Computed values

CuPtF$_6$ (No. 148) / GGA-PBEsol / incompressibility: 38 GPa
CdHg2ZnTe4 (P-4m2), neutral Hg-on-Zn antisite, 32-atom cell, from the pure elements / GGA-PBEsol / formation enthalpy: 0.5 eV
Y2Sc4AsS5 (P1) / HSE / theoretical bandgap: 0.0 eV
Ca$_2$Pd$_2$Bi (No. 15), (010) face, 11.3 Å thick film / MS-PBEl (remark: doubtful: it includes the strain energy of another functional's geometry) / surface energy σ: 0.7 J m-2